Calculated properties

According to rigid-ion Morse (force field), 3R-cuprous aluminate has a frequency of the lowest Γ-point optical mode (negative values denote imaginary frequencies) of -83.14 cm-1.
At the DFT (PBEsol) level, Al₂BP₃ [P3m1] shows a frequency of the lowest Γ-point optical mode (negative values denote imaginary frequencies) of 88.61 cm-1, a lattice thermal conductivity (κ_xx + κ_yy + κ_zz)/3 at room temperature of 29.62 W m-1 K-1, a 300 K lattice thermal conductivity (LTC) transverse to the c axis of 29.60 W m-1 K-1, a lattice thermal conductivity κ_L along c at room temperature of 29.66 W m-1 K-1 and an average κ_L at room temperature (isotopically pure) of 29.75 W m-1 K-1.